Computed values

Calculations on In substituting for Ta in Ba2LaTaO6 in C2/m (1 in 4) with r2SCAN meta-GGA yield a lattice parameter a of 10.58 Å, a lattice parameter b of 6.110 Å, a unit-cell parameter c of 6.185 Å, a doped-site bond distance d$_{avg}$, averaged over the 6 nearest neighbours of 2.133 Å and a ΔV$_{atom}$/V$_{atom}$ of 0.955 %.